{"compound": "aluminum-doped 4H-SiC with a doping concentration of 10^20.65 cm⁻³, grown at 2200 °C, an anion share of 1 and a hydrogen pressure of 10^0 bar", "method": "Our DFT code (r2SCAN)", "remark": "hydrogen from H2 or its compound with the anion, whichever gives it the lower chemical potential", "log10 of the holes per cm³": 20.65, "log10 of the solubility per cm³": 20.65, "supersaturation [eV]": -0.00198}
{"compound": "sodium-doped CdTe containing 50 mol% ZnTe, with a dopant concentration of 10^18.2 cm⁻³, grown at 1000 °C and anion share 0.7", "method": "VASP (PBEsol with hybrid band edges)", "log10 of the holes per cm³": 17.30, "acceptor level [eV]": 0.0472, "log10 of the compensating charge per cm³": 17.9, "supersaturation [eV]": -0.351}